Simulation summary

| formula | case | method | remark | IIR per cell (in-plane, x + y) [km/mol] |
|---|---|---|---|---|
| (NH2 + H)/Si(100)-(2×1) with one pair on every dimer and all pairs oriented alike along the row | band of the scissor of NH2 bonded to Si (4 modes per cell), 1.2 nm² cell | DFT (PBEsol) | not checked against measurements; rough, from few k-points | 38 |
| NH2-terminated α-cristobalite SiO2(101) (4.9 NH2/nm²) | band of the C-C stretch of CH3 bonded to C (mixed with the N-C stretch of CH3 bonded to N; 2 modes per cell) at the reacting site after the step N-H* + Hf(NEtMe)4 → N-Hf(NEtMe)3* + HNEtMe, 1.6 nm² cell | DFT (PBEsol) | not checked against measurements; one of several forms of this termination; the product may have lower forms; rough, from few k-points | 130 |